Computed values

bare Ir(111) surface, reaction ZnEt* → Zn* + Et* (further dissociation; following ZnEt2 → ZnEt* + Et*; the grafted Zn is bonded to three Ir of the surface), surface cell area 1.02 nm² / transition-state theory on r2SCAN+rVV10 (remark: not checked against measurements) / log10[k(100 °C)/s⁻¹] 7.3 / log10[k(200 °C)/s⁻¹] 8.1 / log10[k(300 °C)/s⁻¹] 8.7 / log10[k(400 °C)/s⁻¹] 9.0
the aqueous cleavage of the Si-H bond of Si(AsH2)(SiH3)(OH)-H (a cluster model of silicon with arsenic) by F⁻, 3 further explicit waters, etchant at 1 mol/L, associative path / r2SCAN-D4/SMD//B3LYP-D4 (remark: this method missed its lab check; in ωB97M-V/SMD it lies below a neighboring minimum, so is no barrier from that side) / ΔG(TS3, H transfer) vs. separated reactants at 25 °C 42.9 kJ/mol
HfZrO4 (Pc), Ga on Hf's site next to a vacancy of O, an ordered alloy, in its lowest form at each charge / DD-r2SCAN (remark: not checked against measurements) / relaxation volume for q = +2, E_F at the VBM -2.9 Å^3 / charge-state +2 relaxation volume, Fermi level pinned to the conduction band edge 1.4 Å^3
a-InGaZnO4 at a low density of 5.53 g/cm³, Ga atom (bonded to 5 O; 3.78 Å from the defect) at interstitial H (charge -1; as H on metal; nearest metals Ga at 1.6 Å, Zn at 2.0 Å, Ga at 2.6 Å, Zn at 3.1 Å and In at 3.2 Å) / HSE06 on r2SCAN geometries (remark: such values missed their lab check; a learned potential made the glass; usually not the lowest form at this charge) / gallium-71 quadrupolar coupling C_Q 9.9 MHz